[HSE03] WPt2 (space group Cmcm), (001) surface, 11.3 Å film (remark: doubtful: it includes the strain energy of another functional's geometry): γ_surf = 2.15 J/m^2
[PBEsol] ZnCa2NAs (space group P21/m), (010) surface, 3.8 Å film: calculated E_gap = 0.58 eV
[r2SCAN] Y2GeCl2 (space group R-3m): effective mass of electrons = 0.35 m_e
[PBEsol] LaNaC2O6 (space group Pmc21): calculated largest gap near EF = 4.169 eV, calculated ε(lowest unoccupied) − ε(highest occupied) = 4.169 eV
[LDA] PtFe (space group C2/m), (100) surface, 17.3 Å film: net magnetic moment μ = 1.57 μ_B/atom
[MS-PBEl] LiNi2P2 (space group I4/mmm), neutral Ni vacancy, 25-atom cell, from the pure elements (remark: doubtful: it includes the strain energy of another functional's geometry): E_f = 1.24 eV
[BLYP] Ga4NP2Sb (space group P3m1), (11-20) surface, 9.5 Å film (remark: doubtful: it includes the strain energy of another functional's geometry): γ_surf = -0.13 J/m^2
[BEEF-vdW] HfSc3N4 (space group Cmmm): density of states within about 0.4 eV of the Fermi energy = 0.166 states/eV per atom
[PBEsol] GaCoTaLi (space group F-43m) (remark: without LO-TO splitting): top zone-centre optical mode = 493 cm⁻¹
[mTASK] Cu2AgAu (space group Pmmm), (110) surface, 8.8 Å film (remark: doubtful): density of states within about 0.2 eV of the Fermi energy = 0.347 states/eV per atom
[PBEsol] Si5Ge3C2 (space group Cm): cell volume per atom = 16.3 Å3/atom
[r2SCAN] PdCo3La4Ge4N4 (space group I-42m): ΔHf = -0.95 eV atom⁻¹
[HSE06] CaRbCl3 (space group P4/mbm), (100) surface, 7.4 Å film: calculated smallest direct gap = 6.392 eV
[r2SCAN] trirutile-type Ta2MgO6, Sb_Mg center, 1 in 4: lattice constant a = 4.769 Å, c lattice constant = 9.327 Å, average distance from the dopant site to its 6 nearest neighbors = 2.216 Å, change in average atomic volume = 3.408 %
[PBEsol] MoTa2ZrS8 (space group Pmm2): density of states within about 0.4 eV of the Fermi energy = 0.506 states/eV per atom, largest atomic spin magnetic moment = 0.000 μB
[HSE06] Al2La3Mg (space group P-3m1), neutral V_La center (next to 4 Al and 4 Mg), 48-atom cell: density of states within about 0.4 eV of the Fermi energy = 0.586 states/eV per atom
[HSE06] GaAlSe2, sheet: calculated largest gap near EF = 2.765 eV, calculated ε(lowest unoccupied) − ε(highest occupied) = 2.765 eV
[v2-sregTM] Sn2Sc2Mg (space group P4/mbm), (100) surface, 3.7 Å film: WF = 3.88 eV
[LDA] Mo6NbTi (space group Amm2), neutral Ti_Nb center, 32-atom cell: density of states within about 0.4 eV of the Fermi energy = 0.683 states/eV per atom
[Hartree-Fock] RbNaTa2O6 (space group P4/mmm), neutral O vacancy (2-fold site), 30-atom cell (remark: doubtful: a hybrid seldom loses a moment, so this one has probably kept a false state from its start): net μ_spin per cell = 0.000 μB, largest atomic spin magnetic moment = 0.000 μB
[PET-OMat-S (machine-learned potential)] SnCu2S2Se (space group Cmc21), (110) surface, 5.8 Å film: γ_surf = 0.36 J/m^2
[PBEsol+SOC] PrTeCl (space group P4/nmm), (100) surface, 6.6 Å film: WF = 4.87 eV
[TASK] ZnCd7Se8 (space group Cm): calculated largest gap near EF = 2.067 eV, calculated ε(lowest unoccupied) − ε(highest occupied) = 2.067 eV
[HSE06] Bi4Ca4O8IBr2Cl (space group P1): calculated E_gap = 4.26 eV
[PBEsol] SrLi2AsH (space group Cmcm), (100) surface, 6.3 Å film: γ_surf = 0.75 J/m^2
[PBEsol] TbH2O2Cl (space group P21/m), (010) surface, 5.4 Å film (remark: not the ground state): γ_surf = 0.60 J/m^2
[PBEsol+DMFT] μ-Fe7W6: largest long-lived d-shell local moment in the paramagnetic state = 0.608 μB, maximum instantaneous local moment of a d shell = 1.911 μB, quasiparticle mass renormalization = 1.605
[HSE06] TaWGeSi3 (space group P4mm), V substituting for W, 1 in 4: density of states within about 0.4 eV of the Fermi energy = 0.212 states/eV per atom
[HSE06] MgBa2AsSb (space group Cmc21), (100) surface, 9.5 Å film: VBM depth below vacuum = 3.80 eV
[LDA] MoW3Ta3 (space group Cm): density of states within about 0.4 eV of the Fermi energy = 0.631 states/eV per atom
[r2SCAN] Ag3NiHf2 (space group P4mm): density of states within about 0.2 eV of the Fermi energy = 0.433 states/eV per atom
[SCAN+rVV10] Zr3Te (space group P4/mmm), (110) surface, 7.8 Å film: density of states within about 0.2 eV of the Fermi energy = 1.141 states/eV per atom